Computed values

Formula  Symmetry  System  Theory  Calculated Eg^dir [eV]  experimental value
InAl₂P₂As  Imm2, no. 44  cell parameters taken from GaAl₂P₂As  HSE06@PBE  2.199  -
TiPtS4  P2/m  -  PBE  0.348  -
ordered Cd₀.₄Zn₀.₆S  R3m, no. 160  -3% biaxial strain in (112̄0), no Poisson relaxation  mBJ  3.069  -
hexagonal gallium nitride  -  at 9 gigapascals  LDA  2.256  GaN (P63mc) at ambient pressure: band gap = 3.4 eV (bulk)
K₂MgH₄  I4/mmm, no. 139  -  GW (G0W0@PBE)  6.183  -
Cs₃BrI₂  P4/mmm, no. 123  (001) in-plane biaxial strain of +0.5%  HSE06  5.069  -
Mg₂ZrTiO₆  Fm3̄m, no. 225  -  PBEsol  1.132  -
Cs₃LuCl₃Br₃  R3m, no. 160  at 1 gigapascals  PBEsol  4.433  -